DFT results

crystal, space group, system, method, remark, distance between the Co-Al neighbours that the load stretches most (at 0% shear strain) [Å], distance between the Co-Al neighbours that the load stretches most (at 1.4% shear strain) [Å], distance between the Co-Al neighbours that the load stretches most (at 3.5% shear strain) [Å], distance between the Co-Al neighbours that the load stretches most (at 7% shear strain) [Å], distance between the Co-Al neighbours that the load stretches most (at 10.5% shear strain) [Å], distance between the Co-Al neighbours that the load stretches most (at 14% shear strain) [Å]
AlCo, Pm-3m, "relaxed shear on the (110) plane in the [001] direction at a fixed hydrostatic pressure of −2 GPa, stress and strain measured from equilibrium at that pressure", r2SCAN, "run without spin, though a magnetic state lies lower at the highest stress", 2.450, 2.467, 2.494, 2.543, 2.597, 2.655